Computed values

1. hexagonal MoS2(0001)/SnSe(100) (Pnma) heterojunction: r²SCAN+rVV10 with HSE06 band edges valence offset (film less substrate) -0.741 eV, conduction offset (film less substrate) -0.277 eV
2. tetragonal SnO2(100) with a hexagonal AlB2(0001) overlayer: r²SCAN+rVV10 (remark: this method failed a lab check: work of separation) work of separation 4.11 J/m²